1. Mg2Al2Te2Se3 (space group P-3m1): r2SCAN+U, scaled to measurement Eem(Mn²⁺) from r²SCAN+U 1.82 eV
2. SrPbS2 (space group P4/mmm), (100) surface: r2SCAN+rVV10 surface energy γ 0.65 J m-2
3. cubic sodium antimonide: r2SCAN+rVV10 calculated min. direct gap 1.17 eV [measured: Na3Sb (hexagonal, P63/mmc): band gap = 1.1 eV (n-type photocathode)]
4. B6Dy5MoO18 (space group P-1, no. 2): HSE06 (remark: 4f levels left out) calculated band gap Eg 4.03 eV
5. Ca2KO10Ta3 (space group P-1, no. 2): r²SCAN bulk modulus B0 86 GPa
6. Gd2O10Rb5Sc3 (space group P2/c, no. 13): r2SCAN+rVV10 volumetric mass density 5.50 g/cc, ΔE vs. competing phases 21 meV atom⁻¹, cohesive energy 5.65 eV/atom
7. LaS3Sb4Sc4Sr2 (space group I4/mmm, no. 139): r²SCAN net magnetic moment μ 0.00 μB per atom
8. Ag5O12Ta4 (space group F-43m, no. 216): r²SCAN heat of formation -2.02 eV/atom